DFT results

formula	symmetry	method	elastic stiffness coefficient c44 [GPa]	VRH Poisson's ratio	v_L (polycrystal) [km/s]	polycrystalline transverse sound velocity [km/s]	Debye temperature from elastic constants [K]
Sc4Rh2NiGa	R-3m	PET-OMat-S (machine-learned potential)	32.84	0.354	5.073	2.414	312.9